First-principles data

According to B2GP-PLYP-D3(BJ)//ωB97X-D3(BJ), the gas-phase dissociative ionization e⁻ + GeMeCl2 → GeCl2 + CH3⁺ + 2 e⁻ (remark: not checked against measurements) has a thermochemical reaction threshold ΔE(0 K) of 11.01 eV.

At the r2SCAN+rVV10 level, the antipolar Pbca phase of HfO2 with Al and Nb substituted on 6.25% and 6.25% of the cation sites, respectively (zero external stress, random alloy modelled by one Hf28Al2Nb2O64 SQS) shows an ECN(O) of 3.4 and an average bond length of O of 2.111 angstrom.

At the HSE06 level, an C atom at an interstitial site inside a suspended 2H-WS2 monolayer (remark: the same atoms are lower as another defect; a charge between them is left out, and may be lower; an unsure charge correction; such values missed their lab check) shows a (0/2-) level relative to the valence band maximum of 2.80 eV, a (0/2-) level's depth below the conduction band minimum of -0.44 eV and a vacuum-aligned ε(0/-2) of -3.32 eV.

At the rev-vdW-DF2 level, the decomposition of CH3O* to CH3* and O* on the Sc/Si-terminated (010) surface of ScSi indexed with c < a < b (remark: this method missed its lab check) shows an energy barrier for the surface reaction from the adsorbed initial state of 1.63 eV.

At the ωB97X-D3(BJ) level, gaseous MoOCl(OEt) (name: chloro(ethoxo)oxomolybdenum) shows an E_ZPE of 2.037 eV.

At the ωB97M-V/C-PCM//B3LYP-D4 level, Ge–Sn bond cleavage in GeH2(OH)-SnH3 (a cluster model of GeSn) by HF2⁻ in aqueous solution (extra explicit H2O: 3, etchant: 1 mol/L, pathway: direct, no adduct) (remark: this method missed its lab check) shows a ΔG(separated reactants → reactant complex) at 25 °C of 22.5 kJ/mol, a Gibbs energy of the first intermediate relative to the separated reactants (with the bond broken and a new group on the center, 25 °C) of 82.6 kJ/mol, a G(TS2) − G(separated reactants) for the Ge–F bond-forming and H-transfer step at 25 °C of 82.1 kJ/mol, a Gibbs free energy of the second intermediate (bond cleaved, new group on the central atom) relative to the separated reactants at 25 °C of 84.4 kJ/mol, a relative Gibbs energy of the third transition state (hydrogen transfer, 25 °C, separated reactants = 0) of 97.1 kJ/mol and a ΔGPC relative to isolated reactants (T = 25 °C) of 12.3 kJ/mol.

At the HISS level, a-In-Ga-Zn-O (In:Ga:Zn = 3:1:1) containing an H_i defect (remark: a learned potential made the glass; not checked against measurements) shows a std. dev. over sites of the lowest single-hop barrier for the proton to move to another O, charge +1 of 0.25 eV.

According to r²SCAN, NaCl-type GaN with 25% Zn and 12.5% Nb substitution on the cation sublattice (zero external stress, random alloy modelled by one Ga30Zn12Nb6N48 SQS) (remark: the same calculation in r2SCAN+rVV10 missed its lab check) has a total energy relative to the wurtzite structure of 636.8 meV per formula unit.

According to RPBE//r2SCAN+rVV10, the ligand transfer F* + HCl → Cl* + HF, which hands Cl to a top Mg atom (originally bonded to 5 F) on MgF2(110) (1.58 nm² cell) (remark: r2SCAN+rVV10 missed its lab check on barriers; no saddle was found; the ligand ends on another atom) has an activation barrier relative to the adsorbed state of 0.85 eV.

At the RPBE ΔSCF on r2SCAN+rVV10 geometries level, a surface W atom (bonded to H and 10 W, and to C of the adsorbate; 0.1 Å above the adsorbate-free surface's top heavy atom; one of 2 alike) beside reacted SiH3(NiPr2) (split into C6H16NSi (on W) and H (on W)) on bare W(110) surface (areal coverage of 0.88 per square nanometer) (remark: its lab check passed, but had no case like this; other products may be lower) shows a W 4f7/2 core-level binding energy (CLBE, Fermi-level reference, aligned to one measured peak) of 31.23 eV and a binding energy offset of the tungsten 4f7/2 photoemission peak from the substrate's own peak of -0.16 eV.

According to B2GP-PLYP-D3(BJ)//ωB97X-D3(BJ), the gas-phase dissociative electron attachment e⁻ + MoMeCl5 → MoCl5⁻ + CH3 (remark: not checked against measurements) has a thermochemical reaction threshold ΔE(0 K) of -3.37 eV.

According to r2SCAN+rVV10, the reaction MoCl5 → MoCl4* + Cl* at a full inhibitor layer of (dimethylamino)trimethylsilane (bound by SiMe3(NMe2) → SiC5H14N* + ½ H2; 2.0 per nm²) on pristine Co(0001) (cell footprint 1.47 nm²) (remark: not checked against measurements; the inhibitors move aside, over an unknown barrier) has a ΔE, separated reactants → adsorbed products of -4.31 eV.

At the r2SCAN with semicore states level, an O atom (bonded to 3 In and 1 Zn at 2.15 to 2.29 Å) in low-density a-InGaZnO4 model with ρ = 5.53 g·cm⁻³ (pristine structure from quench run 1) (remark: such values missed their lab check; a learned potential made the glass) shows a ¹⁷O quadrupole coupling C_Q (eQV_zz/h) of -1.29 MHz.

At the r2SCAN with HSE06 band edges level, a substitutional iridium atom in diamond-cubic Ge (remark: an unsure finite-size correction; this method missed its lab check on levels) shows a zero-phonon line (ZPL) for hole capture at q = -1 of 0.44 eV.

At the TASK level, missing O atom near the interface of amorphous HfO2 with amorphous InGaZn4O7 (z = 0.6 Å into amorphous InGaZn4O7, with z = 0 at interface 1) (remark: one site in one model; the glass itself may hold the carrier; a nearby site is lower; a lower state of another sort isn't counted; includes a wider rearrangement of the stack; a lower structure may be missing; the same calculation in HSE06 missed its lab check) shows an ε(+2/0) − E_VBM, a-InGaZn4O7 of 2.00 eV.

According to HSE06 on r2SCAN+rVV10 geometries, Sc_Al–V_N complex at the 180° (21-30) domain wall in wurtzite AlN (an IDB* broken by a kink at every 2.5 cells, which steps forward by shifting these kinks along, carrying one defect of charge +1 on every 82 Å² of wall, placed at (0.333, 0.667, 0) and (0.333, 0.667, 0.5) in the cell of the non-polar parent) (remark: not checked against measurements) has a domain-wall motion barrier without the defect, for the same wall area of 1.011 eV.

According to PBEsol (partly with r2SCAN force constants) + T-matrix and Boltzmann transport, substitutional potassium on the gallium site in ZB GaAs (1E20 defects/cm3 of charge -2, K relaxes away from the ideal site, phonon scattering by carriers not included) (remark: the same calculation in r2SCAN missed its lab check on dopants that give free carriers; from a small supercell, whose images affect the defect strongly; rough, as an atom is too loosely held to be harmonic) has a LTC at 300 K with the defect modelled solely by its mass difference ΔM of 33.8 W m⁻¹ K⁻¹.

At the PBEsol level, LiAg2Ge [Fm-3m] (remark: not checked against measurements) shows a ρ₀λ figure of merit in the constant-mean-free-path approximation of 11.7 ×10⁻¹⁶ Ω m².

At the PBEsol level, ZrTiAs [I4/mmm] (r2SCAN structure) shows a G/A (ballistic) across (001) of 0.196 ×10¹⁵ S/m², a G/A (ballistic) across (100) of 0.545 ×10¹⁵ S/m², a G/A (ballistic) across (110) of 0.487 ×10¹⁵ S/m², a G/A (ballistic) across (101) of 0.532 ×10¹⁵ S/m² and a G/A (ballistic) across (111) of 0.482 ×10¹⁵ S/m².

At the LAK on r2SCAN geometries level, bulk InAs (F-43m) in which 1.56% of the indium sites are occupied by zinc (impurity density 2.8×10²⁰ cm⁻³) (regular array of uncharged dopant atoms, r2SCAN+rVV10-optimized cell of the undoped host, spin-orbit effects omitted) (remark: not checked against measurements) shows a free-hole density normalized to the dopant density (p/N_dop) of 1.

According to r2SCAN+rVV10, a free-standing HfO2 slab (parent phase: polar orthorhombic Pca21, orientation: (010), cation layers: 6) (polarization along c, H2O adsorbed on both sides, 4 per side per 26 Å² surface cell) (remark: not checked against measurements) has an E_rel w.r.t. monoclinic P21/c bulk and H2O(g) at 0 K of -242.8 meV per cation and a bulk energy of the parent phase with respect to monoclinic P21/c bulk of 44.8 meV per cation.

According to RPBE//rev-vdW-DF2, the reaction TiH(N(CH3)2)2Cl* + H* → Ti(N(CH3)2)2Cl* + H2* on Al-terminated Al3Ti(110) (remark: this method puts whole depositions too far uphill) has a reaction energy with each species adsorbed separately of 0.19 eV.

At the r²SCAN level, a Zn atom (bonded to 5 O; 3.31 Å from the defect) at interstitial H (charge -1; as a hydroxyl; nearest metals Zn at 2.3 Å, In at 2.6 Å, Ga at 2.7 Å, In at 2.8 Å and Ga at 2.8 Å) in amorphous In-Ga-Zn-O (In:Ga:Zn = 1:1:4) (remark: not checked against measurements; a learned potential made the glass; it may ionize in a larger cell; metals trap two of the electrons, and in HSE06 such forms are almost never as stable as charge +1; without the cell's charged background, about 0.2 eV higher per unit of positive charge; with the core hole its sign may differ) shows an initial-state Zn 1s core-level shift (CLS) from the mean Zn binding energy in the defect-free film of -0.23 eV and an initial-state Zn 1s core-level binding energy shift relative to the same atom in the defect-free structure of -0.10 eV.

At the RPBE//rev-vdW-DF2 level, CH2C(O)CHCC* dissociation into CCCHCO* and CH2* on Ru(10-11) (remark: not checked against measurements) shows a reaction energy with each species adsorbed separately of 0.09 eV.